r²SCAN with hybrid band edges predicts that a GaN channel with an Al<sub>0.9</sub>Y<sub>0.1</sub>O<sub>0.91</sub>N<sub>0.39</sub> dielectric (remark: a learned potential made the glass; this method missed its lab check) has a valence-edge offset (hole barrier) of 0.323 eV.
r²SCAN+rVV10 gives NbAs(001) deposited on LaSe(100) (remark: the work of separation and contact potential missed their lab checks) a work of separation (WoS) of 1.35 J m-2, a d<sub>min</sub> (film–substrate) of 2.89 Å and a work function difference (film minus the substrate) of 2.11 eV.
DFT-r2SCAN predicts that Ga1 K1 O12 P4 [C2/m, no. 12] (at 300 K) has an a-axis lattice thermal conductivity of a single 100 nm grain of 1.9 W/(m K), a phonon thermal conductivity in the b direction inside one 100 nm grain of 0.89 W/(m K) and a lattice thermal conductivity along the c axis within a single 100 nm grain of 1.6 W/(m K).
r²SCAN + spin-orbit coupling gives Ba2 Mo1 O6 Ta1 [Fm-3m, no. 225] an anisotropy constant K of 0.15 MJ/m³ and a magnetic anisotropy energy (MAE) of 0.13 meV per magnetic atom.
DFT-r2SCAN predicts that the 197Au Mössbauer spectrum of BaCu5AuP2 [P4/mmm] has an Au quadrupole splitting of 0.51 mm/s, a principal component of the electric field gradient at the gold site of 4.78 ×10²¹ V/m² and an asymmetry parameter of the electric field gradient at Au of 0.00.
DFT-r2SCAN predicts that Ce1 N4 Pu1 Sr2 [P2/m, no. 10] has a theoretical band gap with SOC of 0.61 eV.
DFT-r2SCAN gives Au1 Pd1 Zr2 [P4/mmm, no. 123] an asymmetry parameter of the electric field gradient at Zr of 0.19.
r²SCAN+rVV10 shifted to the HSE06 gap predicts that C<sub>5</sub>H<sub>9</sub>N<sub>3</sub>S [P-1, no. 2] has an Abbe's number of 10.
DFT-r2SCAN gives Cd3Al2Si3O12 [Ia-3d] (at 300 K) a frequency ω at which the normalized cumulative κ<sub>L</sub> reaches 50% of 56 cm⁻¹ and a frequency ω at which the normalized cumulative κ<sub>L</sub> reaches 90% of 248 cm⁻¹.
r²SCAN+rVV10 predicts that the Mössbauer hyperfine parameters of 193Ir in Cd1 Cl6 Ir1 K1 [P312, no. 149] has an Ir quadrupole splitting of 0.11 mm/s, a principal component of the electric field gradient at the iridium site of 0.74 ×10²¹ V/m² and an asymmetry parameter of the electric field gradient at Ir of 0.00.
DFT-r2SCAN predicts that Mn1 Rh1 S4 Ti1 [Cm, no. 8] has a Mn a-axis RMS displacement at 298 K of 0.097 Å, a u<sub>rms</sub>(Mn) along b at 298 K of 0.103 Å, an rms displacement of Mn along c at 298 K of 0.107 Å, a Rh a-axis RMS displacement at 298 K of 0.081 Å, a u<sub>rms</sub>(Rh) along b at 298 K of 0.075 Å and an rms displacement of Rh along c at 298 K of 0.083 Å.
r²SCAN with HSE06 band edges gives a Mg atom occupying an In lattice site (Mg<sub>In</sub>) in H1 In1 O4 Se1 [P-1, no. 2] (site 2i at 0.31 0.69 0.49, in the growth that favours it most) (remark: further charges may be stable) a defect formation energy of the 0 charge state for E<sub>F</sub> at the valence band edge of 1.34 eV.
r²SCAN+rVV10 with HSE06 band edges gives a Eu atom occupying a Cd lattice site (Eu<sub>Cd</sub>) in CdCON<sub>2</sub>H<sub>4</sub>Cl<sub>2</sub> [P-1, no. 2] (in equilibrium with the phases into which the crystal would decompose) a defect formation energy of the +1 charge state for E<sub>F</sub> at the valence band edge of -1.26 eV.
r²SCAN+rVV10 predicts that the Mössbauer hyperfine parameters of 193Ir in Cl6 Ir1 Mg1 [C2, no. 5] has an Ir quadrupole splitting of 0.85 mm/s, a principal component of the electric field gradient at the iridium site of 5.45 ×10²¹ V/m² and an asymmetry parameter of the electric field gradient at Ir of 0.29.
DFT-r2SCAN predicts that Au2 Ca1 O16 S4 [C2/m, no. 12] has a 1D u<sub>rms</sub>(Ca) at 0 K of 0.053 Å, a 1D u<sub>rms</sub>(Au) at 0 K of 0.032 Å, a 1D u<sub>rms</sub>(S) at 0 K of 0.044 Å and a 1D u<sub>rms</sub>(O) at 0 K of 0.062 Å.
r²SCAN+U gives HgNiGe2O6 [C2/c] a principal component of the electric field gradient at the mercury site of -34.5 ×10²¹ V/m², an asymmetry parameter of the electric field gradient at Hg of 0.24, a magnitude of e²qQ/h at the Hg site of 323 MHz and a highest nuclear quadrupole resonance frequency of mercury of 163 MHz.
r²SCAN with HSE06 band edges predicts that a N-site vacancy (V<sub>N</sub>) in Mo1 N3 Sr1 [P1, no. 1] (site 1a at 0.65 0.38 0.68) (remark: further charges may be stable) has a charge-state transition level (+2/+1) referenced to the VBM of 0.28 eV and a charge-state transition level (+2/+1) under the CBM of 1.15 eV.
DFT-r2SCAN predicts that the Mössbauer hyperfine parameters of 193Ir in In1 Ir1 La2 [P4/mmm, no. 123] has an Ir quadrupole splitting of 1.10 mm/s, a principal component of the electric field gradient at the iridium site of 7.16 ×10²¹ V/m² and an asymmetry parameter of the electric field gradient at Ir of 0.00.
r²SCAN+rVV10 with HSE06 band edges gives F-43m AlSb(110) on R3m GeTe(11-20) (remark: this method missed its lab check) a valence band offset of the film with respect to the substrate of -0.38 eV.
r²SCAN with HSE06 band edges predicts that an Al antisite on the Ti site (Al<sub>Ti</sub>) in Al2 Mg1 O6 Ti1 [R3, no. 146] (in the growth that favours it most) has a midgap formation energy of 0.37 eV.
GW (G₀W₀@r²SCAN) predicts that CuZnGaSe3 [Cm] has a theoretical bandgap energy of 1.3 eV.
DFT-HSE06 gives Au1 I4 Ni1 [C2/m, no. 12] a theoretical direct band gap of 0.90 eV.
DFT-r2SCAN gives In1 O6 Pd3 [Cmmm, no. 65] an altermagnetic stabilisation energy, min E<sub>other</sub> − min E<sub>AM</sub> of 0.5 meV per magnetic atom.
r²SCAN + spin-orbit coupling predicts that holes in SrCa2Te3 [P-3m1] has a Seebeck coefficient (1e+21 cm⁻³ doping, 300 K) of 23 uV/K.
r²SCAN with HSE06 band edges gives a S atom occupying a F lattice site (S<sub>F</sub>) in yttrium oxyfluoride (YOF) [P2<sub>1</sub>/c, no. 14] (in the growth that favours it most) (remark: further charges may be stable) a defect formation energy of the +2 charge state for E<sub>F</sub> at the valence band edge of -0.34 eV.
r²SCAN + spin-orbit coupling predicts that B2 Ga1 Rh5 Sc2 [P4/mbm, no. 127] (remark: The undoped crystal's own electrons and holes change the coefficient by 10 μV/K or more up to 10²¹ per cm³ at 300 K, up to 10²¹ at 600 K and up to 10²¹ at 900 K, and the second set's often at heavier doping and lower temperature too. Those values hang on the overlap, and on giving electrons and holes the same relaxation time. r2SCAN can close a real gap) has an intrinsic S at T = 300 K (DOS scattering model) of -3 uV/K, an intrinsic S at T = 600 K (DOS scattering model) of -6 uV/K and an intrinsic S at T = 900 K (DOS scattering model) of -7 uV/K.
DFT-r2SCAN gives Al1 La1 Sr1 [Cmcm, no. 63] a cell volume per atom of 39 Å3/atom.
DFT-r2SCAN gives Au2 Mg1 Sr2 Zn1 [Ibam, no. 72] a principal component of the electric field gradient at the gold site of 6.24 ×10²¹ V/m², an asymmetry parameter of the electric field gradient at Au of 0.34, a magnitude of e²qQ/h at the Au site of 82.5 MHz and a highest nuclear quadrupole resonance frequency of gold of 42.1 MHz.
r²SCAN+rVV10 with HSE06 band edges gives the MgTiO<sub>3</sub>(10-14)/Bi<sub>4</sub>Si<sub>3</sub>O<sub>12</sub>(110) heterojunction (remark: this method missed its lab check) a conduction band offset of the film with respect to the substrate of -0.55 eV.
DFT-r2SCAN gives Ni2 Pt1 Rh1 W1 [P2<sub>1</sub>/m, no. 11] an asymmetry parameter of the electric field gradient at W of 0.43, an asymmetry parameter of the electric field gradient at Rh of 0.21, a principal component of the electric field gradient at the platinum site of -5.62 ×10²¹ V/m² and an asymmetry parameter of the electric field gradient at Pt of 0.60.
r²SCAN + spin-orbit coupling gives Co5Ni5Pt2 [C2/m] an anisotropy constant K of 1.19 MJ/m³, a magnetic anisotropy energy (MAE) of 0.10 meV per magnetic atom, a magnetic anisotropy field H<sub>K</sub> of 2.6 T, a hardness parameter κ of 1.04 and an upper limit of the energy product of 274 kJ/m³.
r²SCAN + spin-orbit coupling gives MnGeAsO [P4/nmm] a Mn orbital moment for magnetization along the c axis of 0.013 Bohr magnetons and a Mn orbital magnetic moment (spin quantization axis along a) of 0.017 Bohr magnetons.